HfTiNbPb (space group P4mm) by HSE12 → bulk modulus 129 GPa